Calculated properties

Mg2AlB6 in R-3m was studied in HSE06 hybrid DFT (remark: doubtful: it includes the strain energy of another functional's geometry), where its formation energy from the elements equals -0.13 eV atom⁻¹. Within DFT (PBEsol), ordered CdGeAs$_{0.5}$P$_{1.5}$ in No. 5 is found to have a formation energy from the elements of -0.09 eV atom⁻¹. CoPS in Pmn21 (+2% uniaxial strain along [100], other dimensions held) was studied in MS-PBEl, where its strain energy equals 4.719 meV per atom and its σ (uniaxial, tension positive) equals 5.678 GPa. Sc2TiN3 in Immm (on the lattice of Sc2ZrN3) was studied in AM05, where its D(E) averaged from about 0.2 eV below to about 0.2 eV above E$_{F}$ equals 0.280 states/eV per atom. Within MACE-MPA-0 (machine-learned potential), Sr2Pd in I4/mmm is found to have a bulk modulus K of 21 GPa. SmBi2O4Br in P4/mmm was studied in DFT (PBEsol), where its D(E) averaged from about 0.2 eV below to about 0.2 eV above E$_{F}$ equals 0.761 states/eV per atom, its electron spin polarization in an energy window around E$_{F}$ equals 99.78 % and its highest spin moment of any atom equals 4.971 μB. Ti$_{2}$Ni$_{2}$Pd intermetallic in No. 12 was studied in SOGGA11, where its formation energy from the elements equals -0.43 eV atom⁻¹. Within PET-OMAD-S (machine-learned potential), InAl2GaAs2Sb2 in Pm (+0.75% biaxial strain in the (010) plane) is found to have a strain energy of 0.978 meV per atom and a ⟨σ$_{∥}$⟩ (tension positive) of 0.773 GPa.